Calculated properties

Pb2HfS4 (#55)
functional: mBEEF
CBM effective mass: 0.60 m0